Computed values

Ca3Au2AgIn3 in P-62m
functional: vdW-DF3-opt2
remark: doubtful
DOS within ~0.2 eV of EF: 0.546 states/eV per atom

SnV in #139, (001) facet, 22.3 Å film
functional: r2SCAN
DOS within ~0.2 eV of EF: 0.628 states/eV per atom